{"formula": "amorphous InGaZnO4 of low density (5.53 g/cm³)", "case": "O atom (neighbours In at 2.12 Å (which has 4 O), In at 2.13 Å (5 O), In at 2.16 Å (5 O), Zn at 2.29 Å (4 O); 2.56 Å from the defect) at interstitial H (charge -1; as H on metal; nearest metals Zn at 1.6 Å, In at 2.0 Å, Zn at 3.2 Å, Zn at 3.3 Å and In at 3.7 Å)", "xc": "LAK on r²SCAN geometries", "remark": "such values missed their lab check; a learned potential made the glass; usually not the lowest form at this charge", "C_Q(¹⁷O) [MHz]": 3.67, "asymmetry parameter η of the electric field gradient tensor": 0.61}